Simulation summary

MS2 run on SnCdCs2I6 in Fm-3m finished: computed direct gap Eg,dir = 1.490 eV